With r2SCAN, we obtain for a Si vacancy near the interface of nitrided SiO2 on the polar faces of 4H-SiC (6.4 Å into the 4H-SiC from interface 2, the C face, (000-1), of 4H-SiC against nitrided SiO2, at a site bonded to 4 C) (remark: one site in one model; the defect moves or rebonds away from this site; the same calculation in HSE06 missed its lab check) a transition level above valence band of 4H-SiC (+2/+1) of 0.95 eV, a transition level above valence band of 4H-SiC (+1/0) of 1.65 eV and a transition level above valence band of 4H-SiC (0/-1) of 1.17 eV.